Crystal & System & Functional & Remark & Result \\
\hline
clean (110) surface of molybdenum & reaction Ru(EtCp)2 → C14H17Ru* + H* (by C-H scission; Ru(EtCp)2 = bis(ethylcyclopentadienyl)ruthenium) at a full inhibitor layer of butanethiol (bound by BuSH → C4H9S* + ½ H2; 5.9 per nm²), less one molecule per cell,, 1.54 nm² of surface per supercell & rev-vdW-DF2//r2SCAN+rVV10 & not checked against measurements; the inhibitors move aside, over an unknown barrier & reaction energy (from the separated reactants to the adsorbed products) 0.57 eV \\
amorphous Al$_{2}$O$_{3}$ surface with an OH density of 7.2 nm⁻² & reaction [C5H7O2]* + Mo(MeCp)(CO)2(NO) → [C5H7O2]Mo(MeCp)(CO)(NO)* + CO (Mo(MeCp)(CO)2(NO) = dicarbonyl(methylcyclopentadienyl)(nitrosyl)molybdenum) at a full inhibitor layer of acetylacetone (enol) (bound by Hacac + OH* → C5H7O2* + H2O; 3.6 per nm²), 1.11 nm² of surface per supercell & HSE06-D3(BJ)//r2SCAN+rVV10 & not checked against measurements; one patch of a glass that a learned potential made; the slab has a lower form & reaction energy (from the separated reactants to the adsorbed products) 0.81 eV; reaction energy (from the separated reactants to the separated products) 0.90 eV \\
amorphous SiO2 with 1.4 free OH per nm² & etch step (*O)3Si(OH) + H2O(g) → (*O)2Si(OH)2 + *OH (H2O breaking the Si-O back bond), at the Si that starts bonded to O at 1.62, O at 1.64, O at 1.64 and O at 1.66 Å, whose 1.66 Å bond breaks, 1.45 nm² cell & RPBE//r2SCAN+rVV10 & not checked against measurements; one patch of a glass that a learned potential made; one site of one small amorphous model; other bonds change too; the surface is metastable, as it has a lower form & reaction energy (from the separated reactants to the product) -1.23 eV \\
reaction Ru(CH3C(O)CHC(CH2)O)(acac)(CO)2* → Ru(acac)(CO)2* + CH3C(O)CHC(CH2)O* on Ru(0001) precovered with 15.7 Si per nm² & 1.59 nm² cell, acac: acetylacetonate & optB88-vdW//rev-vdW-DF2 & this method puts whole depositions too far uphill; an adsorbed state may be short-lived; the search may have missed a lower arrangement of the layer & reaction energy (each species adsorbed separately) -1.80 eV \\